Calculated properties

An O atom (of a hydroxyl; neighbours Ga at 1.87 Å (which has 4 O), In at 2.20 Å (5 O); H at 0.975 Å; 0.97 Å from the defect) at interstitial H (charge +1; as a hydroxyl; nearest metals Ga at 2.4 Å, In at 2.6 Å, Ga at 2.7 Å, Zn at 2.9 Å and Ga at 3.2 Å) in amorphous InGaZnO_x (In/Ga/Zn molar ratio 1/3/2) (1 eV broadening, energy scale calibrated to ZnO's measured peak) was studied in r2SCAN with half a core hole (remark: such values missed their lab check; a learned potential made the glass), where its onset of the O K-edge absorption (where the cross-section reaches 0.25 Mb) equals 533.92 eV, its centroid of the O K-edge absorption (over 528 to 548 eV) equals 540.20 eV, its peak energy of the O K-edge absorption (1st of 3 peaks) equals 537.8 eV, its peak energy of the O K-edge absorption (2nd of 3 peaks) equals 539.7 eV and its peak energy of the O K-edge absorption (3rd of 3 peaks) equals 546.0 eV. An O atom (neighbours In at 2.11 Å (which has 5 O), Ga at 2.14 Å (5 O), In at 2.18 Å (6 O), In at 2.19 Å (5 O)) in amorphous In-Ga oxide (In:Ga = 1:2) (defect-free, quenched sample 5, 1 eV broadening, energy scale calibrated to ZnO's measured peak) was studied in r2SCAN with a full core hole (remark: such values missed their lab check; a learned potential made the glass), where its onset of the O K-edge absorption (where the cross-section reaches 0.25 Mb) equals 531.89 eV, its centroid of the O K-edge absorption (over 528 to 548 eV) equals 538.29 eV, its peak energy of the O K-edge absorption (1st of 4 peaks) equals 533.2 eV, its peak energy of the O K-edge absorption (2nd of 4 peaks) equals 537.1 eV, its peak energy of the O K-edge absorption (3rd of 4 peaks) equals 539.2 eV and its peak energy of the O K-edge absorption (4th of 4 peaks) equals 545.7 eV. An O atom (neighbours Ga at 1.86 Å (which has 4 O), Ga at 1.91 Å (5 O), In at 2.14 Å (6 O); 3.73 Å from the defect) at an O vacancy (charge +2; the missing O was bonded to 1 In and 2 Ga; nearest metals Ga at 2.5 Å, In at 2.7 Å, In at 3.4 Å, Ga at 3.6 Å and Ga at 3.7 Å) in In-Ga-O in the amorphous phase (In:Ga at. ratio 1:5) (1 eV broadening, energy scale calibrated to ZnO's measured peak) was studied in r2SCAN with a full core hole (remark: such values missed their lab check; a learned potential made the glass; includes a lasting rearrangement of the glass), where its onset of the O K-edge absorption (where the cross-section reaches 0.25 Mb) equals 532.15 eV, its centroid of the O K-edge absorption (over 528 to 548 eV) equals 538.69 eV, its peak energy of the O K-edge absorption (1st of 3 peaks) equals 533.7 eV, its peak energy of the O K-edge absorption (2nd of 3 peaks) equals 536.3 eV and its peak energy of the O K-edge absorption (3rd of 3 peaks) equals 539.2 eV. An O atom (neighbours Ga at 1.83 Å (which has 4 O), Zn at 1.93 Å (4 O), Zn at 1.94 Å (4 O)) in Ga-Zn-O in the amorphous phase (Ga:Zn at. ratio 1:5) (defect-free, quenched sample 2, 1 eV broadening, energy scale calibrated to ZnO's measured peak) was studied in LAK with a full core hole on r2SCAN geometries (remark: such values missed their lab check; a learned potential made the glass), where its onset of the O K-edge absorption (where the cross-section reaches 0.25 Mb) equals 532.00 eV, its centroid of the O K-edge absorption (over 528 to 548 eV) equals 538.75 eV, its peak energy of the O K-edge absorption (1st of 3 peaks) equals 534.2 eV, its peak energy of the O K-edge absorption (2nd of 3 peaks) equals 542.5 eV and its peak energy of the O K-edge absorption (3rd of 3 peaks) equals 545.6 eV. Within r2SCAN with a full core hole, an O atom (neighbours In at 2.05 Å (which has 6 O), In at 2.10 Å (5 O), In at 2.10 Å (5 O); 2.07 Å from the defect) at an O vacancy (charge +2; the missing O was bonded to 3 In; nearest metals In at 1.8 Å, In at 2.4 Å, In at 2.5 Å, In at 3.2 Å and In at 3.3 Å) in amorphous InGaZnO_x (In/Ga/Zn molar ratio 10/1/1) (1 eV broadening, energy scale calibrated to ZnO's measured peak) (remark: such values missed their lab check; a learned potential made the glass) is found to have an onset of the O K-edge absorption (where the cross-section reaches 0.25 Mb) of 531.05 eV, a centroid of the O K-edge absorption (over 528 to 548 eV) of 538.73 eV, a peak energy of the O K-edge absorption (1st of 6 peaks) of 532.3 eV, a peak energy of the O K-edge absorption (2nd of 6 peaks) of 534.2 eV, a peak energy of the O K-edge absorption (3rd of 6 peaks) of 537.2 eV and a peak energy of the O K-edge absorption (4th of 6 peaks) of 541.0 eV. An O atom (neighbours Ga at 1.96 Å (which has 5 O), In at 2.05 Å (5 O), In at 2.09 Å (6 O)) in amorphous In-Ga-Zn oxide (In:Ga:Zn = 2:3:1) (defect-free, quenched sample 2, 1 eV broadening, energy scale calibrated to ZnO's measured peak) was studied in LAK with a full core hole on r2SCAN geometries (remark: such values missed their lab check; a learned potential made the glass), where its onset of the O K-edge absorption (where the cross-section reaches 0.25 Mb) equals 531.37 eV, its centroid of the O K-edge absorption (over 528 to 548 eV) equals 538.59 eV, its peak energy of the O K-edge absorption (1st of 4 peaks) equals 532.6 eV, its peak energy of the O K-edge absorption (2nd of 4 peaks) equals 537.1 eV, its peak energy of the O K-edge absorption (3rd of 4 peaks) equals 539.8 eV and its peak energy of the O K-edge absorption (4th of 4 peaks) equals 546.0 eV. An O atom (neighbours Zn at 1.98 Å (which has 4 O), Zn at 2.08 Å (4 O), In at 2.14 Å (6 O), In at 2.16 Å (6 O)) in amorphous In-Ga-Zn oxide (In:Ga:Zn = 3:1:2) (defect-free, quenched sample 6, 1 eV broadening, energy scale calibrated to ZnO's measured peak) was studied in r2SCAN with a full core hole (remark: such values missed their lab check; a learned potential made the glass), where its onset of the O K-edge absorption (where the cross-section reaches 0.25 Mb) equals 532.01 eV, its centroid of the O K-edge absorption (over 528 to 548 eV) equals 538.18 eV, its peak energy of the O K-edge absorption (1st of 3 peaks) equals 533.8 eV, its peak energy of the O K-edge absorption (2nd of 3 peaks) equals 535.4 eV and its peak energy of the O K-edge absorption (3rd of 3 peaks) equals 538.8 eV. An O atom (neighbours Zn at 1.92 Å (which has 4 O), Zn at 1.94 Å (5 O), Zn at 1.97 Å (5 O), Zn at 2.01 Å (5 O)) in amorphous InGaZnO_x (In/Ga/Zn molar ratio 1/3/6) (defect-free, quenched sample 5, 1 eV broadening, energy scale calibrated to ZnO's measured peak) was studied in LAK with a full core hole on r2SCAN geometries (remark: such values missed their lab check; a learned potential made the glass), where its onset of the O K-edge absorption (where the cross-section reaches 0.25 Mb) equals 531.83 eV, its centroid of the O K-edge absorption (over 528 to 548 eV) equals 538.98 eV, its peak energy of the O K-edge absorption (1st of 3 peaks) equals 534.4 eV, its peak energy of the O K-edge absorption (2nd of 3 peaks) equals 540.0 eV and its peak energy of the O K-edge absorption (3rd of 3 peaks) equals 543.6 eV. An O atom (neighbours In at 2.09 Å (which has 4 O), In at 2.14 Å (5 O), In at 2.19 Å (5 O), In at 2.29 Å (6 O); 2.28 Å from the defect) at an O vacancy (charge +2; the missing O was bonded to 4 In; nearest metals In at 2.2 Å, In at 2.4 Å, In at 2.5 Å, In at 2.7 Å and In at 3.6 Å) in amorphous InGaZnO_x (In/Ga/Zn molar ratio 4/1/1) (1 eV broadening, energy scale calibrated to ZnO's measured peak) was studied in r2SCAN with half a core hole (remark: such values missed their lab check; a learned potential made the glass), where its onset of the O K-edge absorption (where the cross-section reaches 0.25 Mb) equals 531.66 eV, its centroid of the O K-edge absorption (over 528 to 548 eV) equals 538.42 eV, its peak energy of the O K-edge absorption (1st of 2 peaks) equals 533.7 eV and its peak energy of the O K-edge absorption (2nd of 2 peaks) equals 539.7 eV. Within LAK with a full core hole on r2SCAN geometries, an O atom (neighbours Ga at 1.91 Å (which has 4 O), Ga at 1.93 Å (4 O), Ga at 2.00 Å (4 O); 2.1 Å from the defect) at an O vacancy (charge +2; the missing O was bonded to 3 Ga; nearest metals Ga at 1.9 Å, Ga at 2.8 Å, Ga at 2.9 Å, Ga at 3.1 Å and Ga at 3.6 Å) in Ga-Zn-O in the amorphous phase (Ga:Zn at. ratio 5:1) (1 eV broadening, energy scale calibrated to ZnO's measured peak) (remark: such values missed their lab check; a learned potential made the glass; includes a lasting rearrangement of the glass) is found to have an onset of the O K-edge absorption (where the cross-section reaches 0.25 Mb) of 532.44 eV, a centroid of the O K-edge absorption (over 528 to 548 eV) of 538.40 eV, a peak energy of the O K-edge absorption (1st of 2 peaks) of 533.6 eV and a peak energy of the O K-edge absorption (2nd of 2 peaks) of 542.0 eV. An O atom (neighbours Zn at 1.83 Å (which has 4 O), Zn at 1.89 Å (4 O), Zn at 1.95 Å (4 O), Zn at 2.13 Å (5 O)) in In-Zn-O in the amorphous phase (In:Zn at. ratio 1:2) (defect-free, quenched sample 6, 1 eV broadening, energy scale calibrated to ZnO's measured peak) was studied in r2SCAN with half a core hole (remark: such values missed their lab check; a learned potential made the glass), where its onset of the O K-edge absorption (where the cross-section reaches 0.25 Mb) equals 532.25 eV, its centroid of the O K-edge absorption (over 528 to 548 eV) equals 539.09 eV, its peak energy of the O K-edge absorption (1st of 4 peaks) equals 534.8 eV, its peak energy of the O K-edge absorption (2nd of 4 peaks) equals 537.0 eV, its peak energy of the O K-edge absorption (3rd of 4 peaks) equals 542.3 eV and its peak energy of the O K-edge absorption (4th of 4 peaks) equals 545.0 eV. An O atom (neighbours Ga at 1.92 Å (which has 4 O), Zn at 1.96 Å (4 O), Zn at 2.03 Å (3 O), Zn at 2.15 Å (5 O); 2.89 Å from the defect) at an O vacancy (charge 0; the missing O was bonded to 1 Ga and 2 Zn; nearest metals Ga at 1.5 Å, Zn at 1.7 Å, Zn at 2.2 Å, Zn at 3.1 Å and Zn at 3.2 Å) in amorphous In-Ga-Zn oxide (In:Ga:Zn = 1:1:4) (1 eV broadening, energy scale calibrated to ZnO's measured peak) was studied in r2SCAN with a full core hole (remark: such values missed their lab check; a learned potential made the glass), where its onset of the O K-edge absorption (where the cross-section reaches 0.25 Mb) equals 532.05 eV, its centroid of the O K-edge absorption (over 528 to 548 eV) equals 538.62 eV, its peak energy of the O K-edge absorption (1st of 3 peaks) equals 535.4 eV, its peak energy of the O K-edge absorption (2nd of 3 peaks) equals 537.2 eV and its peak energy of the O K-edge absorption (3rd of 3 peaks) equals 540.1 eV. An O atom (neighbours Zn at 1.90 Å (which has 4 O), Zn at 1.90 Å (4 O), In at 2.09 Å (6 O)) in amorphous In-Zn oxide (In:Zn = 1:5) (defect-free, quenched sample 3, 1 eV broadening, energy scale calibrated to ZnO's measured peak) was studied in r2SCAN with half a core hole (remark: such values missed their lab check; a learned potential made the glass), where its onset of the O K-edge absorption (where the cross-section reaches 0.25 Mb) equals 531.29 eV, its centroid of the O K-edge absorption (over 528 to 548 eV) equals 538.60 eV, its peak energy of the O K-edge absorption (1st of 3 peaks) equals 534.3 eV, its peak energy of the O K-edge absorption (2nd of 3 peaks) equals 537.4 eV and its peak energy of the O K-edge absorption (3rd of 3 peaks) equals 544.5 eV. Within r2SCAN with a full core hole, an O atom (neighbours In at 2.18 Å (which has 6 O), In at 2.23 Å (5 O), In at 2.28 Å (6 O), In at 2.29 Å (6 O)) in In-Zn-O in the amorphous phase (In:Zn at. ratio 5:1) (defect-free, quenched sample 5, 1 eV broadening, energy scale calibrated to ZnO's measured peak) (remark: such values missed their lab check; a learned potential made the glass) is found to have an onset of the O K-edge absorption (where the cross-section reaches 0.25 Mb) of 531.39 eV, a centroid of the O K-edge absorption (over 528 to 548 eV) of 537.98 eV, a peak energy of the O K-edge absorption (1st of 3 peaks) of 533.7 eV, a peak energy of the O K-edge absorption (2nd of 3 peaks) of 537.3 eV and a peak energy of the O K-edge absorption (3rd of 3 peaks) of 544.7 eV. Within LAK with a full core hole on r2SCAN geometries, an O atom (neighbours Zn at 1.83 Å (which has 3 O), Zn at 1.90 Å (4 O), Zn at 1.98 Å (4 O); 2.98 Å from the defect) at an O vacancy (charge +2; the missing O was bonded to 4 Zn; nearest metals Zn at 1.9 Å, Zn at 2.1 Å, Zn at 2.4 Å, Zn at 3.0 Å and Zn at 3.3 Å) in amorphous Ga-Zn oxide (Ga:Zn = 1:2) (1 eV broadening, energy scale calibrated to ZnO's measured peak) (remark: such values missed their lab check; a learned potential made the glass) is found to have an onset of the O K-edge absorption (where the cross-section reaches 0.25 Mb) of 530.96 eV, a centroid of the O K-edge absorption (over 528 to 548 eV) of 538.57 eV, a peak energy of the O K-edge absorption (1st of 4 peaks) of 534.0 eV, a peak energy of the O K-edge absorption (2nd of 4 peaks) of 536.1 eV, a peak energy of the O K-edge absorption (3rd of 4 peaks) of 542.0 eV and a peak energy of the O K-edge absorption (4th of 4 peaks) of 545.6 eV. The mean spectrum of 8 random O atoms in amorphous In-Ga oxide (In:Ga = 2:1) (defect-free, quenched sample 7, 1 eV broadening, energy scale calibrated to ZnO's measured peak) was studied in r2SCAN with half a core hole (remark: such values missed their lab check; a learned potential made the glass), where its onset of the O K-edge absorption (where the cross-section reaches 0.25 Mb) equals 531.72 eV, its centroid of the O K-edge absorption (over 528 to 548 eV) equals 538.61 eV, its peak energy of the O K-edge absorption (1st of 2 peaks) equals 533.8 eV and its peak energy of the O K-edge absorption (2nd of 2 peaks) equals 538.4 eV. Within r2SCAN with a full core hole, an O atom (neighbours In at 2.05 Å (which has 4 O), In at 2.07 Å (5 O), In at 2.12 Å (5 O); 2.22 Å from the defect) at an O vacancy (charge +2; the missing O was bonded to 2 In and 2 Ga; nearest metals In at 2.2 Å, In at 2.5 Å, Ga at 2.5 Å, Ga at 2.6 Å and In at 3.0 Å) in amorphous InGaZnO_x (In/Ga/Zn molar ratio 2/1/1) (1 eV broadening, energy scale calibrated to ZnO's measured peak) (remark: such values missed their lab check; a learned potential made the glass; includes a lasting rearrangement of the glass) is found to have an onset of the O K-edge absorption (where the cross-section reaches 0.25 Mb) of 531.43 eV, a centroid of the O K-edge absorption (over 528 to 548 eV) of 538.51 eV, a peak energy of the O K-edge absorption (1st of 3 peaks) of 532.9 eV, a peak energy of the O K-edge absorption (2nd of 3 peaks) of 538.6 eV and a peak energy of the O K-edge absorption (3rd of 3 peaks) of 546.3 eV. Within r2SCAN with half a core hole, an O atom (neighbours Ga at 1.91 Å (which has 5 O), Ga at 1.97 Å (5 O), In at 2.12 Å (6 O)) in amorphous In-Ga-Zn oxide (In:Ga:Zn = 1:4:1) (defect-free, quenched sample 8, 1 eV broadening, energy scale calibrated to ZnO's measured peak) (remark: such values missed their lab check; a learned potential made the glass) is found to have an onset of the O K-edge absorption (where the cross-section reaches 0.25 Mb) of 532.15 eV, a centroid of the O K-edge absorption (over 528 to 548 eV) of 539.02 eV, a peak energy of the O K-edge absorption (1st of 3 peaks) of 534.2 eV, a peak energy of the O K-edge absorption (2nd of 3 peaks) of 537.8 eV and a peak energy of the O K-edge absorption (3rd of 3 peaks) of 541.7 eV. Within r2SCAN with a full core hole, an O atom (of a hydroxyl; neighbours In at 2.18 Å (which has 5 O), In at 2.26 Å (6 O), In at 2.26 Å (6 O); H at 1.032 Å; 1.03 Å from the defect) at interstitial H (charge +1; as a hydroxyl; nearest metals In at 2.4 Å, Zn at 2.5 Å, In at 2.6 Å, In at 2.7 Å and In at 3.0 Å) in amorphous InGaZnO_x (In/Ga/Zn molar ratio 5/1/6) (1 eV broadening, energy scale calibrated to ZnO's measured peak) (remark: such values missed their lab check; a learned potential made the glass) is found to have an onset of the O K-edge absorption (where the cross-section reaches 0.25 Mb) of 532.51 eV, a centroid of the O K-edge absorption (over 528 to 548 eV) of 539.67 eV, a peak energy of the O K-edge absorption (1st of 4 peaks) of 533.7 eV, a peak energy of the O K-edge absorption (2nd of 4 peaks) of 535.9 eV, a peak energy of the O K-edge absorption (3rd of 4 peaks) of 538.6 eV and a peak energy of the O K-edge absorption (4th of 4 peaks) of 546.8 eV. Within r2SCAN with half a core hole, an O atom (neighbours In at 2.09 Å (which has 5 O), In at 2.17 Å (6 O), In at 2.28 Å (6 O), In at 2.42 Å (6 O)) in amorphous In-Ga-Zn oxide (In:Ga:Zn = 3:2:1) (defect-free, quenched sample 1, 1 eV broadening, energy scale calibrated to ZnO's measured peak) (remark: such values missed their lab check; a learned potential made the glass) is found to have an onset of the O K-edge absorption (where the cross-section reaches 0.25 Mb) of 531.00 eV, a centroid of the O K-edge absorption (over 528 to 548 eV) of 538.35 eV, a peak energy of the O K-edge absorption (1st of 3 peaks) of 532.8 eV, a peak energy of the O K-edge absorption (2nd of 3 peaks) of 539.9 eV and a peak energy of the O K-edge absorption (3rd of 3 peaks) of 547.0 eV. Within LAK with a full core hole on r2SCAN geometries, an O atom (neighbours Zn at 1.96 Å (which has 4 O), In at 2.10 Å (4 O), In at 2.24 Å (6 O), In at 2.37 Å (6 O)) in amorphous InGaZnO$_{4}$ quenched at 270 K/ps (defect-free, quenched sample 6, 1 eV broadening, energy scale calibrated to ZnO's measured peak) (remark: such values missed their lab check; a learned potential made the glass) is found to have an onset of the O K-edge absorption (where the cross-section reaches 0.25 Mb) of 531.58 eV, a centroid of the O K-edge absorption (over 528 to 548 eV) of 538.00 eV and a peak energy of the O K-edge absorption (the only peak) of 534.8 eV. Within LAK with a full core hole on r2SCAN geometries, an O atom (neighbours Zn at 1.92 Å (which has 4 O), In at 2.07 Å (5 O), In at 2.10 Å (6 O), In at 2.42 Å (6 O); 1.86 Å from the defect) at an O vacancy (charge +2; the missing O was bonded to 3 In and 1 Zn; nearest metals Zn at 1.9 Å, In at 2.3 Å, In at 2.6 Å, In at 2.7 Å and In at 3.2 Å) in In-Zn-O in the amorphous phase (In:Zn at. ratio 2:1) (1 eV broadening, energy scale calibrated to ZnO's measured peak) (remark: such values missed their lab check; a learned potential made the glass) is found to have an onset of the O K-edge absorption (where the cross-section reaches 0.25 Mb) of 531.85 eV, a centroid of the O K-edge absorption (over 528 to 548 eV) of 538.33 eV, a peak energy of the O K-edge absorption (1st of 3 peaks) of 533.6 eV, a peak energy of the O K-edge absorption (2nd of 3 peaks) of 537.4 eV and a peak energy of the O K-edge absorption (3rd of 3 peaks) of 544.3 eV. An O atom (of a hydroxyl; neighbours In at 2.19 Å (which has 6 O), In at 2.32 Å (6 O), In at 2.43 Å (7 O); H at 0.976 Å; 0.98 Å from the defect) at interstitial H (charge +1; as a hydroxyl; nearest metals In at 2.4 Å, In at 2.7 Å, In at 2.7 Å, In at 2.8 Å and In at 2.8 Å) in amorphous In2O3 (1 eV broadening, energy scale calibrated to ZnO's measured peak) was studied in r2SCAN with a full core hole (remark: such values missed their lab check; a learned potential made the glass), where its onset of the O K-edge absorption (where the cross-section reaches 0.25 Mb) equals 533.06 eV, its centroid of the O K-edge absorption (over 528 to 548 eV) equals 539.19 eV, its peak energy of the O K-edge absorption (1st of 3 peaks) equals 534.9 eV, its peak energy of the O K-edge absorption (2nd of 3 peaks) equals 538.8 eV and its peak energy of the O K-edge absorption (3rd of 3 peaks) equals 546.2 eV. A hydroxyl's O at interstitial H (charge +1) in amorphous InGaZnO_x (In/Ga/Zn molar ratio 2/1/2) was studied in r2SCAN with a full core hole (remark: such values missed their lab check; a learned potential made the glass; some sites aren't minima in HSE06; some sites include a lasting rearrangement of the glass), where its onset of the O K-edge absorption (where the cross-section reaches 0.25 Mb, with 1 eV broadening, calibrated to ZnO's measured peak, mean over 28 sites) equals 533.42 eV, its onset of the O K-edge absorption (where the cross-section reaches 0.25 Mb, with 1 eV broadening, calibrated to ZnO's measured peak, lowest of 28 sites) equals 532.47 eV, its onset of the O K-edge absorption (where the cross-section reaches 0.25 Mb, with 1 eV broadening, calibrated to ZnO's measured peak, highest of 28 sites) equals 534.46 eV, its scatter (1σ) of the onset of the O K-edge absorption (over 28 sites) equals 0.49 eV, its onset of the O K-edge absorption (where the cross-section reaches 0.25 Mb, with 1 eV broadening, calibrated to ZnO's measured peak, mean over the 4 sites where it's bonded to 2 In) equals 532.80 eV and its onset of the O K-edge absorption (where the cross-section reaches 0.25 Mb, with 1 eV broadening, calibrated to ZnO's measured peak, mean over the 3 sites where it's bonded to 2 In and 1 Ga) equals 533.26 eV. Within r2SCAN with half a core hole, an O atom (neighbours Zn at 1.92 Å (which has 4 O), In at 2.10 Å (5 O), In at 2.25 Å (7 O)) in In-Zn-O in the amorphous phase (In:Zn at. ratio 1:1) (defect-free, quenched sample 7, 1 eV broadening, energy scale calibrated to ZnO's measured peak) (remark: such values missed their lab check; a learned potential made the glass) is found to have an onset of the O K-edge absorption (where the cross-section reaches 0.25 Mb) of 530.62 eV, a centroid of the O K-edge absorption (over 528 to 548 eV) of 538.40 eV, a peak energy of the O K-edge absorption (1st of 4 peaks) of 532.6 eV, a peak energy of the O K-edge absorption (2nd of 4 peaks) of 536.3 eV, a peak energy of the O K-edge absorption (3rd of 4 peaks) of 541.4 eV and a peak energy of the O K-edge absorption (4th of 4 peaks) of 546.7 eV. Within r2SCAN with half a core hole, an O atom (of a hydroxyl; neighbours In at 2.18 Å (which has 6 O), In at 2.21 Å (6 O), In at 2.44 Å (6 O); H at 0.994 Å; 0.99 Å from the defect) at interstitial H (charge +1; as a hydroxyl; nearest metals Zn at 2.2 Å, In at 2.4 Å, In at 2.6 Å, Ga at 2.6 Å and In at 2.9 Å) in amorphous InGaZnO_x (In/Ga/Zn molar ratio 3/1/1) (1 eV broadening, energy scale calibrated to ZnO's measured peak) (remark: such values missed their lab check; a learned potential made the glass) is found to have an onset of the O K-edge absorption (where the cross-section reaches 0.25 Mb) of 533.14 eV, a centroid of the O K-edge absorption (over 528 to 548 eV) of 540.04 eV, a peak energy of the O K-edge absorption (1st of 3 peaks) of 534.7 eV, a peak energy of the O K-edge absorption (2nd of 3 peaks) of 539.5 eV and a peak energy of the O K-edge absorption (3rd of 3 peaks) of 545.8 eV. Within r2SCAN with half a core hole, the O atom (of those within 4 Å) whose 1s level changes most at an O vacancy (charge +2) in amorphous InGaZnO_x (In/Ga/Zn molar ratio 1/2/1) (remark: such values missed their lab check; a learned potential made the glass; some sites aren't minima in HSE06; some sites include a lasting rearrangement of the glass) is found to have an onset of the O K-edge absorption (where the cross-section reaches 0.25 Mb, with 1 eV broadening, calibrated to ZnO's measured peak, mean over 34 sites) of 532.05 eV, an onset of the O K-edge absorption (where the cross-section reaches 0.25 Mb, with 1 eV broadening, calibrated to ZnO's measured peak, lowest of 34 sites) of 530.58 eV, an onset of the O K-edge absorption (where the cross-section reaches 0.25 Mb, with 1 eV broadening, calibrated to ZnO's measured peak, highest of 34 sites) of 533.25 eV, a scatter (1σ) of the onset of the O K-edge absorption (over 34 sites) of 0.59 eV, an onset of the O K-edge absorption (where the cross-section reaches 0.25 Mb, with 1 eV broadening, calibrated to ZnO's measured peak, mean over the 6 sites where it's bonded to 2 Ga and 1 Zn) of 532.53 eV and an onset of the O K-edge absorption (where the cross-section reaches 0.25 Mb, with 1 eV broadening, calibrated to ZnO's measured peak, mean over the 3 sites where it's bonded to 2 Ga and 2 Zn) of 532.46 eV. Within LAK with a full core hole on r2SCAN geometries, an O atom (neighbours Ga at 1.84 Å (which has 4 O), Ga at 1.88 Å (3 O), In at 2.17 Å (6 O); 2.49 Å from the defect) at an O vacancy (charge 0; the missing O was bonded to 1 In and 2 Ga; nearest metals Ga at 1.5 Å, In at 1.6 Å, Ga at 2.6 Å, Ga at 3.3 Å and In at 3.4 Å) in In-Ga-O in the amorphous phase (In:Ga at. ratio 1:1) (1 eV broadening, energy scale calibrated to ZnO's measured peak) (remark: such values missed their lab check; a learned potential made the glass) is found to have an onset of the O K-edge absorption (where the cross-section reaches 0.25 Mb) of 532.18 eV, a centroid of the O K-edge absorption (over 528 to 548 eV) of 538.78 eV, a peak energy of the O K-edge absorption (1st of 2 peaks) of 534.3 eV and a peak energy of the O K-edge absorption (2nd of 2 peaks) of 539.3 eV. The O atom (of those within 4 Å) whose 1s level changes most at an O vacancy (charge +2) in amorphous In-Ga-Zn oxide (In:Ga:Zn = 1:1:2) was studied in LAK with a full core hole on r2SCAN geometries (remark: such values missed their lab check; a learned potential made the glass; some sites aren't minima in HSE06; most sites include a lasting rearrangement of the glass), where its onset of the O K-edge absorption (where the cross-section reaches 0.25 Mb, with 1 eV broadening, calibrated to ZnO's measured peak, mean over 35 sites) equals 531.69 eV, its onset of the O K-edge absorption (where the cross-section reaches 0.25 Mb, with 1 eV broadening, calibrated to ZnO's measured peak, lowest of 35 sites) equals 530.37 eV, its onset of the O K-edge absorption (where the cross-section reaches 0.25 Mb, with 1 eV broadening, calibrated to ZnO's measured peak, highest of 35 sites) equals 532.70 eV, its scatter (1σ) of the onset of the O K-edge absorption (over 35 sites) equals 0.54 eV, its onset of the O K-edge absorption (where the cross-section reaches 0.25 Mb, with 1 eV broadening, calibrated to ZnO's measured peak, mean over the 3 sites where it's bonded to 1 Ga and 2 Zn) equals 531.61 eV and its onset of the O K-edge absorption (where the cross-section reaches 0.25 Mb, with 1 eV broadening, calibrated to ZnO's measured peak, mean over the 5 sites where it's bonded to 1 Ga and 3 Zn) equals 532.28 eV. An O atom (neighbours Ga at 1.83 Å (which has 4 O), Ga at 1.87 Å (4 O), Ga at 1.91 Å (5 O); 3.2 Å from the defect) at an O vacancy (charge +2; the missing O was bonded to 3 Ga; nearest metals Ga at 1.8 Å, Ga at 2.1 Å, Ga at 2.4 Å, Ga at 2.8 Å and Ga at 3.3 Å) in amorphous form of Ga$_{2}$O$_{3}$ (1 eV broadening, energy scale calibrated to ZnO's measured peak) was studied in r2SCAN with a full core hole (remark: such values missed their lab check; a learned potential made the glass; the structure isn't a minimum in HSE06; includes a lasting rearrangement of the glass), where its onset of the O K-edge absorption (where the cross-section reaches 0.25 Mb) equals 533.13 eV, its centroid of the O K-edge absorption (over 528 to 548 eV) equals 539.01 eV, its peak energy of the O K-edge absorption (1st of 2 peaks) equals 534.8 eV and its peak energy of the O K-edge absorption (2nd of 2 peaks) equals 539.3 eV. An O atom (neighbours Zn at 1.92 Å (which has 4 O), Zn at 1.94 Å (4 O), Zn at 1.95 Å (4 O), Zn at 2.19 Å (4 O)) in In-Zn-O in the amorphous phase (In:Zn at. ratio 1:3) (defect-free, quenched sample 6, 1 eV broadening, energy scale calibrated to ZnO's measured peak) was studied in r2SCAN with half a core hole (remark: such values missed their lab check; a learned potential made the glass), where its onset of the O K-edge absorption (where the cross-section reaches 0.25 Mb) equals 531.69 eV, its centroid of the O K-edge absorption (over 528 to 548 eV) equals 538.87 eV, its peak energy of the O K-edge absorption (1st of 3 peaks) equals 537.0 eV, its peak energy of the O K-edge absorption (2nd of 3 peaks) equals 539.3 eV and its peak energy of the O K-edge absorption (3rd of 3 peaks) equals 543.5 eV. Within r2SCAN with a full core hole, an O atom (of a hydroxyl; neighbours In at 2.18 Å (which has 5 O), In at 2.20 Å (6 O), Zn at 2.38 Å (5 O); H at 0.998 Å; 1.0 Å from the defect) at interstitial H (charge +1; as a hydroxyl; nearest metals Zn at 2.4 Å, Ga at 2.4 Å, In at 2.4 Å, In at 2.5 Å and Zn at 2.6 Å) in amorphous InGaZnO_x (In/Ga/Zn molar ratio 5/1/3) (1 eV broadening, energy scale calibrated to ZnO's measured peak) (remark: such values missed their lab check; a learned potential made the glass) is found to have an onset of the O K-edge absorption (where the cross-section reaches 0.25 Mb) of 533.14 eV, a centroid of the O K-edge absorption (over 528 to 548 eV) of 539.15 eV and a peak energy of the O K-edge absorption (the only peak) of 538.6 eV.